Within r²SCAN+rVV10, C glass (2.834 g/cm3) (remark: a learned potential made the glass) is found to have a Young's modulus E of 575 GPa, a mean coordination number (MCN) of 3.57, an average bond distance of 1.531 Å, a ΔE$_{form}$ of 0.636 eV/atom and a hydrostatic pressure P of -5.8 GPa.

amorphous B48N39C8H5 at 3.013 g/cm³ was studied in r²SCAN+rVV10 (remark: a learned potential made the glass), where its Young's modulus E equals 525 GPa, its mean coordination number (MCN) equals 3.81, its average bond distance equals 1.559 Å, its ΔE$_{form}$ equals -0.633 eV/atom and its hydrostatic pressure P equals 12 GPa.

Within r²SCAN+rVV10, amorphous C41B30N29 at 2.464 g/cm³ (remark: a learned potential made the glass) is found to have a Young's modulus E of 271 GPa, a mean coordination number (MCN) of 3.11, an average bond distance of 1.461 Å, a ΔE$_{form}$ of -0.188 eV/atom and a hydrostatic pressure P of 4.4 GPa.

amorphous B50C35Si10H5 at 2.296 g/cm³ was studied in r²SCAN+rVV10 (remark: a learned potential made the glass), where its Young's modulus E equals 255 GPa, its average bond distance equals 1.713 Å, its ΔE$_{form}$ equals 0.231 eV/atom and its hydrostatic pressure P equals -3.2 GPa.

Within r²SCAN+rVV10, As$_{5}$Te$_{50}$S$_{45}$ glass (remark: a learned potential made the glass) is found to have a Young's modulus E of 15.5 GPa, a mean coordination number (MCN) of 2.16 and a ΔE$_{form}$ of 0.115 eV/atom.

H$_{42}$C$_{23}$N$_{18}$Si$_{17}$ glass (2.080 g/cm3) was studied in r²SCAN+rVV10 (remark: a learned potential made the glass), where its Young's modulus E equals 113 GPa, its mean coordination number (MCN) equals 3.58, its average bond distance equals 1.730 Å, its ΔE$_{form}$ equals -0.346 eV/atom and its hydrostatic pressure P equals 1.1 GPa.

amorphous H35B22N22C21 at 2.696 g/cm³ was studied in r²SCAN+rVV10 (remark: a learned potential made the glass), where its Young's modulus E equals 389 GPa, its mean coordination number (MCN) equals 3.77, its average bond distance equals 1.521 Å, its ΔE$_{form}$ equals -0.133 eV/atom and its hydrostatic pressure P equals 34 GPa.

Si$_{64}$N$_{36}$ glass (2.604 g/cm3) was studied in r²SCAN+rVV10 (remark: a learned potential made the glass), where its Young's modulus E equals 169 GPa, its mean coordination number (MCN) equals 3.61, its average bond distance equals 2.002 Å, its ΔE$_{form}$ equals -0.511 eV/atom and its hydrostatic pressure P equals -2.6 GPa.

Within r²SCAN+rVV10, H$_{45}$B$_{27}$N$_{23}$C$_{5}$ glass (1.897 g/cm3) (remark: a learned potential made the glass) is found to have a Young's modulus E of 117 GPa, a mean coordination number (MCN) of 3.61, an average bond distance of 1.513 Å, a ΔE$_{form}$ of -0.458 eV/atom and a hydrostatic pressure P of 10 GPa.

Within r²SCAN+rVV10, C$_{95}$B$_{5}$ glass (3.056 g/cm3) (remark: a learned potential made the glass) is found to have a Young's modulus E of 691 GPa, a mean coordination number (MCN) of 3.77, an average bond distance of 1.538 Å, a ΔE$_{form}$ of 0.588 eV/atom and a hydrostatic pressure P of 5.5 GPa.

Within r²SCAN+rVV10, 33.3Bi$_{2}$O$_{3}$–66.7ZrO$_{2}$ glass (mol%) (remark: a learned potential made the glass) is found to have a Young's modulus E of 79.4 GPa, an average coordination number of the cations of 5.80, an average bond distance of 2.197 Å and a ΔE$_{form}$ of -2.57 eV/atom.

C$_{64}$B$_{20}$N$_{16}$ glass (2.689 g/cm3) was studied in r²SCAN+rVV10 (remark: a learned potential made the glass), where its Young's modulus E equals 379 GPa, its mean coordination number (MCN) equals 3.25, its average bond distance equals 1.472 Å, its ΔE$_{form}$ equals 0.165 eV/atom and its hydrostatic pressure P equals 11 GPa.

Si$_{62}$N$_{18}$C$_{14}$O$_{6}$ glass (2.230 g/cm3) was studied in r²SCAN+rVV10 (remark: a learned potential made the glass), where its Young's modulus E equals 124 GPa, its average bond distance equals 2.018 Å, its ΔE$_{form}$ equals -0.312 eV/atom and its hydrostatic pressure P equals -5.4 GPa.

Within r²SCAN+rVV10, amorphous C72H16Si12 at 2.350 g/cm³ (remark: a learned potential made the glass) is found to have a Young's modulus E of 218 GPa, a mean coordination number (MCN) of 3.39, an average bond distance of 1.606 Å, a ΔE$_{form}$ of 0.414 eV/atom and a hydrostatic pressure P of 4.1 GPa.

Within r²SCAN+rVV10, C$_{85}$H$_{15}$ glass (2.338 g/cm3) (remark: a learned potential made the glass) is found to have a Young's modulus E of 311 GPa, a mean coordination number (MCN) of 3.25, an average bond distance of 1.467 Å, a ΔE$_{form}$ of 0.449 eV/atom and a hydrostatic pressure P of 2.0 GPa.

C$_{75}$B$_{20}$Si$_{5}$ glass (2.945 g/cm3) was studied in r²SCAN+rVV10 (remark: a learned potential made the glass), where its Young's modulus E equals 507 GPa, its mean coordination number (MCN) equals 3.86, its average bond distance equals 1.603 Å, its ΔE$_{form}$ equals 0.518 eV/atom and its hydrostatic pressure P equals 9.0 GPa.